Simulation summary

At the HSE06 with independent particles level, Al5Zn3SiSb3Te4 (Pm) (wavelength: 258) shows an absorption coefficient α at λ = 258 nm from the HSE06 band structure of 139.41 per μm and an electronic dielectric constant ε_∞ (HSE06, IPA) of 8.42.